HSE06 hybrid DFT predicts that the MnFe₃Ni₂(110) surface (space group P4mm) (film thickness 4.0 Å) (remark: doubtful: it includes the strain energy of another functional's geometry) has a surface formation energy of 1.79 J/m^2.
r2SCAN meta-GGA predicts that the Co₆Pd(100) surface (space group I4/mmm) (film thickness 5.1 Å) (remark: doubtful: the cells may differ in a second way, such as a distortion that only some of them made, so their differences needn't come from the stated change) has a surface formation energy of 2.36 J/m^2.
DFT-LDA predicts that the Pd₂PtSn₂(100) surface (space group Cmc2₁) (film thickness 8.6 Å) (remark: doubtful: it includes the strain energy of another functional's geometry) has a surface formation energy of 1.55 J/m^2.
DFT (PBEsol) predicts that the Ta₃TiC₂Sn₂(112̄0) surface (space group P3m1) (film thickness 4.8 Å) has a surface formation energy of 2.27 J/m^2.
DFT (PBEsol) predicts that the (110) surface of ZrPdNiSn (space group F-43m) (4.5 Å film) has a surface formation energy of 1.51 J/m^2.
HSE06 hybrid DFT predicts that the (110) surface of FeCoPdNi (space group P4mm) (3.6 Å film) (remark: doubtful: it includes the strain energy of another functional's geometry) has a surface formation energy of 1.66 J/m^2.
DFT (PBEsol) predicts that the (001) surface of Ti5Ru6Al (space group Immm) (6.4 Å film) has a surface formation energy of 2.99 J/m^2.
DFT-LDA predicts that the dihafnium silicide(100) surface (space group I4/mcm) (film thickness 6.5 Å) (remark: doubtful: it includes the strain energy of another functional's geometry) has a surface formation energy of 3.01 J/m^2.
DFT (PBEsol) gives the Nb₈Ir(010) surface (space group Fmmm) (film thickness 9.7 Å) a surface formation energy of 2.98 J/m^2.
HSE06 hybrid DFT predicts that the Ta₄AlGe(100) surface (space group I422) (film thickness 12.5 Å) (remark: doubtful: it includes the strain energy of another functional's geometry) has a surface formation energy of 2.92 J/m^2.
r2SCAN meta-GGA gives the (010) surface of MgCoAs (space group Pnma) (5.9 Å film) a surface formation energy of 1.26 J/m^2.
MACE-MPA-0 (machine-learned potential) predicts that the Sc₄IrCoNi₂(112̄0) surface (space group R3̄m) (film thickness 11.1 Å) has a surface formation energy of 1.35 J/m^2.
SG4 predicts that the Sc₃O(101̄0) surface (space group R3̄c) (film thickness 6.4 Å) (remark: doubtful: it includes the strain energy of another functional's geometry) has a surface formation energy of 1.35 J/m^2.
HSE06 hybrid DFT gives the (100) surface of PtNi3 (space group I4/mmm) (9.0 Å film) (remark: doubtful: it includes the strain energy of another functional's geometry) a surface formation energy of 1.47 J/m^2.
DFT (PBEsol) predicts that the (100) surface of BaPtPdIn2 (space group P4/nmm) (9.5 Å film) (remark: doubtful: the cells may differ in a second way, such as a distortion that only some of them made, so their differences needn't come from the stated change) has a surface formation energy of 0.78 J/m^2.
DFT (PBEsol) predicts that the Cd₂SnGeAs₄(100) surface (space group I4̄2m) (film thickness 8.8 Å) has a surface formation energy of 0.65 J/m^2.
rev-vdW-DF2 gives the TaPd₂(010) surface (space group Immm) (film thickness 5.8 Å) (remark: doubtful: it includes the strain energy of another functional's geometry) a surface formation energy of 2.79 J/m^2.
r2SCAN meta-GGA gives the gadolinium trifluoride(010) surface (space group Pnma) (film thickness 3.5 Å) a surface formation energy of 0.61 J/m^2.
HSE06 hybrid DFT predicts that the Zr₈N₂O₃(110) surface (space group C2/m) (film thickness 11.0 Å) (remark: doubtful: it includes the strain energy of another functional's geometry) has a surface formation energy of 2.09 J/m^2.
PET-OMat-S (machine-learned potential) predicts that the InCdTiCl₆(112̄0) surface (space group P312) (film thickness 13.2 Å) has a surface formation energy of 0.10 J/m^2.
r2SCAN meta-GGA predicts that the Nb₄Rh(0001) surface (space group R3̄m) (film thickness 13.8 Å) has a surface formation energy of 3.26 J/m^2.
r²SCAN+SOC predicts that the ScPd₂Cu(100) surface (space group I4/mmm) (film thickness 8.0 Å) has a surface formation energy of 1.73 J/m^2.
DFT-LDA predicts that the Sc₃Sn(111) surface (space group Pm3̄m) (film thickness 10.3 Å) (remark: doubtful: it includes the strain energy of another functional's geometry) has a surface formation energy of 1.31 J/m^2.
r²SCAN+D3(BJ)-ATM predicts that the NaTaN₂(110) surface (space group I4̄2d) (film thickness 15.0 Å) has a surface formation energy of 2.15 J/m^2.